## alpha-alumina in R-3c, Co dopant on an Al site, neutral
GGA-PBEsol results
Co–O distance to the 3 nearest O neighbors: 1.92 Å
k_stretch(Co–O) for the 3 nearest O atoms: 7.7 eV/Å²
interatomic distance r between Co and its 4th–6th closest O atoms: 1.92 Å
k_stretch(Co–O) for the 4th–6th nearest O: 7.0 eV/Å²